Calculated properties

| formula | space group | case | theory | remark | result |
|---|---|---|---|---|---|
| atomic H on the Si-terminated TaSi2(10-12) surface | - | 1.0 H atoms/nm², most stable site | BEEF-vdW on rescaled rev-vdW-DF2 geometries | the same calculation in rev-vdW-DF2 missed its lab check on pure metals | adsorption energy (H taken from gaseous ½ H2, negative if exothermic) -0.22 eV |
| substitutional Pt on the Te site in freestanding 2H-MoTe₂ monolayer | - | - | HSE06 hybrid DFT | the defect holds the carrier little better than the perfect sheet does; such values missed their lab check | transition level above valence band (-1/-2) 1.86 eV; transition level below conduction band (-1/-2) -0.29 eV; transition level relative to the vacuum level (-1/-2) -3.35 eV |
| gaseous MgH(OH)⁺ | - | doublet, rearranged, cation of: hydrido(hydroxo)magnesium | ωB97X-D3(BJ) | - | zero-point energy 0.654 eV |
| a-In–Ga–Zn–O with cation ratio In:Ga:Zn = 3:1:1 | - | O atom (bonded to 3 In and 1 Zn at 1.95 to 2.45 Å), defect-free, melt-quenched sample 2 | LAK on r2SCAN geometries | such values missed their lab check; a learned potential made the glass | quadrupole coupling C_Q of ¹⁷O 1.62 MHz |
| gas-phase reaction HN(CH3)2 → CH3NCH2 + H2 | - | - | CCSD(T)//PBE0-D3(BJ) | the same calculation in ωB97M-V missed its lab check on main-group barriers | activation enthalpy at 298 K (one step) 425.1 kJ/mol |
| bulk crystalline FeCl₂ | C2/m | etch reaction FeCl2(s) + PMe3(g) → FeCl2(PMe3)(g) | RPBE//r2SCAN+rVV10 | only r2SCAN+rVV10 has a lab check's verdict | overall reaction energy per atom removed -0.39 eV |
| t-ZrO₂:Ba (P42/nmc) with 3.12% Ba on the cation sublattice and 1.56% charge-compensating V_O on the O sublattice | - | Zr₃₁BaO₆₃ SQS supercell, one configuration, matched to the polar phase's (111) plane at -2% biaxial strain, own lowest-energy orientation | r2SCAN meta-GGA | the same calculation in r2SCAN+rVV10 missed its lab check; the tetragonal cell is distorted, and is tetragonal only on average | mean static permittivity (at fixed strain) 37.5; static permittivity normal to the film (at fixed strain, with its fourfold axis at about 55° to the film's normal) 40.2; lowest principal static permittivity (at fixed strain) 18.7; middle principal static permittivity (at fixed strain) 40.8; highest principal static permittivity (at fixed strain) 52.9 |
| cyclo[CH2CH2CH2CHCH] adsorbed on Ru(10-11) | - | - | rev-vdW-DF2 | - | zero-point energy change on adsorption -0.05 eV; net Bader charge on the adsorbate -0.32 e; work function change on adsorption (one adsorbate per 0.93 nm²) -0.79 eV; highest harmonic wavenumber of the adsorbate 3002 cm-1 |